Crystal & Case & Functional & Remark & Result \\
\hline
clean W(110) & reaction Hf(NMe2)4 → C8H23HfN4* + H* (by C-H scission; Hf(NMe2)4 = tetrakis(dimethylamido)hafnium) at a full inhibitor layer of benzenethiol (bound by PhSH → C6H5* + S* + ½ H2; 2.0 per nm²), less one molecule per cell,, 1.48 nm² cell & r²SCAN+rVV10 & - & atoms-in-molecules (AIM) charge of the reacting W atom at the transition state 0.21 e; atoms-in-molecules (AIM) charge of the reacting C atom at the transition state 0.05 e; atoms-in-molecules (AIM) charge of the reacting H atom at the transition state -0.13 e \\
amorphous InGaZnO4 with 6.9 OH per nm² & reaction O-W(NtBu)2(NMe2)* + H2O → O-W(NtBu)2(OH)* + HNMe2 (co-reactant's ligand exchange; following O-H* + W(NtBu)2(NMe2)2 → O-W(NtBu)2(NMe2)* + HNMe2; the grafted W is bonded to one O and one OH of the surface), 1.16 nm² cell & r²SCAN+rVV10 & one patch of a glass that a learned potential made & Bader partial charge of the reacting tungsten atom at the transition state 2.73 e; Bader partial charge of the reacting nitrogen atom at the transition state -1.22 e; Bader partial charge of the reacting oxygen atom at the transition state -1.20 e; Bader partial charge of the reacting hydrogen atom at the transition state 0.58 e \\
amorphous WO$_{3}$, OH coverage 4.1 nm⁻² (native WOx model) & reaction [C4H9S]* + MoCl5 → Cl* + [C4H9S]MoCl4 at a full inhibitor layer of butanethiol (bound by BuSH + OH* → C4H9S* + H2O; 4.1 per nm²), 1.46 nm² cell & r²SCAN+rVV10 & an unconfirmed saddle; one patch of a glass that a learned potential made & atoms-in-molecules (AIM) charge of the reacting W atom at the transition state 2.91 e; atoms-in-molecules (AIM) charge of the reacting S atom at the transition state -0.39 e; atoms-in-molecules (AIM) charge of the reacting Mo atom at the transition state 2.12 e; atoms-in-molecules (AIM) charge of the reacting Cl atom at the transition state -0.59 e \\